Calculated properties

| compound | symmetry | system | theory | remark | result |
|---|---|---|---|---|---|
| KNa2Ag3P2 | R-3m | neutral Na vacancy, 32-atom cell, from the pure elements | r2SCAN+D3(BJ)+SOC | - | formation enthalpy 2.06 eV |
| tetragonal Sr2Au4Al3Ge | P-4m2 | point defect As_Ge, 1 in 4 | HSE | - | density of electronic states g(E) within roughly 0.4 eV on either side of the Fermi level 0.357 states/eV per atom |
| tetragonal HfTi3C2N2(110) surface | P4mm | 10.9 Å film | MS1 | doubtful: it includes the strain energy of another functional's geometry | surface energy 1.36 J m-2 |
| CoNi3Cu3 | Cm | - | r²SCAN | - | density of electronic states g(E) within roughly 0.4 eV on either side of the Fermi level 0.808 states/eV per atom; spin polarisation in the vicinity of the Fermi level -62.37 %; largest local magnetic moment (spin contribution) 1.911 Bohr magnetons |
| cubic hafnium disulfide(001) surface | Fd-3m | 12.8 Å film | r2SCAN+D3(BJ) | - | ionisation energy 6.07 eV |
| Ir7Zn | Fm-3m | - | SCAN+rVV10 | doubtful | density of electronic states g(E) within roughly 0.4 eV on either side of the Fermi level 0.764 states/eV per atom |
| shcherbinaite (vanadium(V) oxide) | - | point defect H_O (1-fold site), 10% H | GGA-PBEsol | - | net spin magnetic moment per cell 0.992 Bohr magnetons; largest local magnetic moment (spin contribution) 0.420 Bohr magnetons |
| trigonal Mg6RhIn2 | P31m | point defect Cd_In, 1 in 12 | GGA-PBEsol | doubtful | density of electronic states g(E) within roughly 0.4 eV on either side of the Fermi level 0.376 states/eV per atom |
| Cr23C6 | Fm-3m | Re substituting for Cr (12-fold site), 1 in 23 | LDA | - | energy of substitution 0.61 eV |
| rhombohedral LaFe(11-20) surface | R-3m | 3.9 Å film | HSE | doubtful: the result may owe much to the strain of another method's geometry | total magnetic moment per atom 0.54 μB per atom |
| RuZn2Si | - | (10-10)-cut slab, about 10 Å thick (on the ordered crystal's own axes), with Fe for the outermost Ru | LDA | - | density of electronic states g(E) within roughly 0.2 eV on either side of the Fermi level 0.512 states/eV per atom; spin polarisation in the vicinity of the Fermi level -29.35 %; largest local magnetic moment (spin contribution) 1.549 Bohr magnetons |
| monoclinic In2Al3P5(100) surface | C2 | 8.9 Å film | MACE-MPA-0 (machine-learned potential) | - | surface energy 0.94 J m-2 |